Simulation summary

Q: What does PBEsol at r2SCAN's lattice give for interstitial oxygen in monoclinic ZrO2 [P2_1/c] (charge state -2, C1 symmetry)?
A: The mean distance from O to 2 Zr neighbours (for the defect's O, 72-site cell, one k-point) is 2.117 Å.